Relaxed structures from a DFT study of the reaction BH2* → BH* + H* (decomposition of an adsorbed fragment; the group's H moves to a surface Si atom that is two bonds from its site) at two neighbouring atoms of a step's edge (Si-BH2 and bare Si) on otherwise H-covered 4H-SiC(000-1) with bilayer steps

They can include metastable forms and reference structures, such as a clean host or a free molecule. Learned potentials proposed many of the starting structures, and made any amorphous part.

A slab (BC80H72Si80, net moment 1 μB), relaxed in r2SCAN+rVV10 with the first 96 atoms held:
233
Lattice="12.2996 0 0 0 21.3035 0 0 0 22.5" pbc="T T F"
H 0 0 6
H 3.075 0 6
H 6.15 0 6
H 9.225 0 6
H 1.537 2.663 6
H 4.612 2.663 6
H 7.687 2.663 6
H 10.762 2.663 6
H 0 5.326 6
H 3.075 5.326 6
H 6.15 5.326 6
H 9.225 5.326 6
H 1.537 7.989 6
H 4.612 7.989 6
H 7.687 7.989 6
H 10.762 7.989 6
H 0 10.652 6
H 3.075 10.652 6
H 6.15 10.652 6
H 9.225 10.652 6
H 1.537 13.315 6
H 4.612 13.315 6
H 7.687 13.315 6
H 10.762 13.315 6
H 0 15.978 6
H 3.075 15.978 6
H 6.15 15.978 6
H 9.225 15.978 6
H 1.537 18.641 6
H 4.612 18.641 6
H 7.687 18.641 6
H 10.762 18.641 6
Si 0 0 7.49
Si 3.075 0 7.49
Si 6.15 0 7.49
Si 9.225 0 7.49
Si 1.537 2.663 7.49
Si 4.612 2.663 7.49
Si 7.687 2.663 7.49
Si 10.762 2.663 7.49
Si 0 5.326 7.49
Si 3.075 5.326 7.49
Si 6.15 5.326 7.49
Si 9.225 5.326 7.49
Si 1.537 7.989 7.49
Si 4.612 7.989 7.49
Si 7.687 7.989 7.49
Si 10.762 7.989 7.49
Si 0 10.652 7.49
Si 3.075 10.652 7.49
Si 6.15 10.652 7.49
Si 9.225 10.652 7.49
Si 1.537 13.315 7.49
Si 4.612 13.315 7.49
Si 7.687 13.315 7.49
Si 10.762 13.315 7.49
Si 0 15.978 7.49
Si 3.075 15.978 7.49
Si 6.15 15.978 7.49
Si 9.225 15.978 7.49
Si 1.537 18.641 7.49
Si 4.612 18.641 7.49
Si 7.687 18.641 7.49
Si 10.762 18.641 7.49
C 0 1.775 8.117
C 3.075 1.775 8.117
C 6.15 1.775 8.117
C 9.225 1.775 8.117
C 1.537 4.438 8.117
C 4.612 4.438 8.117
C 7.687 4.438 8.117
C 10.762 4.438 8.117
C 0 7.101 8.117
C 3.075 7.101 8.117
C 6.15 7.101 8.117
C 9.225 7.101 8.117
C 1.537 9.764 8.117
C 4.612 9.764 8.117
C 7.687 9.764 8.117
C 10.762 9.764 8.117
C 0 12.427 8.117
C 3.075 12.427 8.117
C 6.15 12.427 8.117
C 9.225 12.427 8.117
C 1.537 15.09 8.117
C 4.612 15.09 8.117
C 7.687 15.09 8.117
C 10.762 15.09 8.117
C 0 17.753 8.117
C 3.075 17.753 8.117
C 6.15 17.753 8.117
C 9.225 17.753 8.117
C 1.537 20.416 8.117
C 4.612 20.416 8.117
C 7.687 20.416 8.117
C 10.762 20.416 8.117
Si 0 1.779 10.002
Si 3.075 1.779 10.002
Si 6.15 1.78 10.002
Si 9.225 1.779 10.002
Si 1.538 4.441 10
Si 4.612 4.439 9.997
Si 7.687 4.441 9.998
Si 10.762 4.441 9.998
Si 0 7.103 10
Si 3.074 7.102 9.996
Si 6.149 7.102 10.002
Si 9.225 7.103 9.999
Si 1.535 9.762 9.999
Si 4.622 9.762 10.002
Si 7.683 9.757 10.005
Si 10.761 9.76 10
Si -0.001 12.421 9.999
Si 3.076 12.423 9.997
Si 6.152 12.424 9.998
Si 9.224 12.421 9.999
Si 1.537 15.089 10.008
Si 4.613 15.09 10.008
Si 7.688 15.09 10.008
Si 10.762 15.088 10.008
Si 0 17.747 10.014
Si 3.075 17.747 10.014
Si 6.15 17.747 10.014
Si 9.225 17.747 10.014
Si 1.537 20.422 9.986
Si 4.612 20.423 9.986
Si 7.687 20.423 9.986
Si 10.762 20.423 9.986
C 1.537 0.889 10.59
C 4.612 0.889 10.591
C 7.687 0.889 10.591
C 10.762 0.889 10.59
C 0 3.555 10.591
C 3.075 3.554 10.591
C 6.149 3.555 10.591
C 9.225 3.555 10.591
C 1.539 6.218 10.584
C 4.606 6.214 10.571
C 7.689 6.215 10.578
C 10.762 6.216 10.582
C 0 8.873 10.633
C 3.078 8.879 10.628
C 6.149 8.867 10.646
C 9.225 8.873 10.633
C 1.538 11.532 10.632
C 4.614 11.537 10.627
C 7.686 11.532 10.631
C 10.762 11.532 10.631
C 0 14.193 10.629
C 3.075 14.195 10.628
C 6.15 14.197 10.628
C 9.224 14.194 10.629
C 0 19.537 10.567
C 3.075 19.537 10.567
C 6.15 19.537 10.567
C 9.225 19.537 10.567
C 1.537 16.867 10.663
C 4.612 16.867 10.663
C 7.688 16.867 10.663
C 10.762 16.866 10.664
H 1.537 0.883 11.692
H 4.612 0.884 11.692
H 7.687 0.884 11.692
H 10.762 0.883 11.692
H -0.001 3.558 11.693
H 3.077 3.558 11.693
H 6.149 3.561 11.692
H 9.224 3.558 11.692
H 1.546 6.209 11.685
H 4.587 6.198 11.669
H 7.695 6.196 11.677
H 10.761 6.2 11.682
H 0 19.584 11.661
H 3.075 19.584 11.661
H 6.15 19.584 11.661
H 9.225 19.584 11.661
Si 6.136 8.84 12.546
Si 3.101 8.903 12.502
Si 9.221 8.869 12.514
Si 12.296 8.859 12.513
Si 1.542 11.514 12.52
Si 4.614 11.543 12.513
Si 7.684 11.515 12.521
Si 10.761 11.514 12.521
Si 0.001 14.171 12.517
Si 3.072 14.18 12.515
Si 6.153 14.181 12.515
Si 9.224 14.173 12.517
Si 1.536 16.846 12.564
Si 4.612 16.846 12.564
Si 7.689 16.847 12.564
Si 10.763 16.841 12.565
H 9.215 7.465 13.04
H 12.287 7.457 13.035
C 1.539 9.716 13.13
C 7.688 9.737 13.127
C 10.762 9.732 13.122
C 4.615 9.783 13.126
C 0.001 12.392 13.119
C 3.071 12.406 13.116
C 6.154 12.41 13.116
C 9.224 12.396 13.117
C 10.763 15.047 13.115
C 1.535 15.053 13.115
C 4.612 15.053 13.114
C 7.69 15.055 13.115
H 6.02 5.99 13.269
C -0.001 17.602 13.313
C 3.074 17.603 13.313
C 6.15 17.603 13.313
C 9.227 17.602 13.313
H 3.073 18.693 13.303
H 6.15 18.694 13.303
H 9.231 18.692 13.302
H 12.295 18.692 13.302
B 5.936 7.137 13.595
H 1.54 9.729 14.228
H 7.702 9.743 14.227
H 10.762 9.735 14.221
H 4.608 9.775 14.223
H 0.001 12.401 14.219
H 3.079 12.414 14.216
H 6.147 12.414 14.217
H 9.223 12.404 14.218
H 1.537 15.041 14.216
H 4.612 15.041 14.215
H 7.688 15.042 14.215
H 10.762 15.036 14.216
H 0 17.301 14.37
H 3.074 17.301 14.369
H 6.15 17.301 14.369
H 9.225 17.3 14.37
H 5.742 7.34 14.764
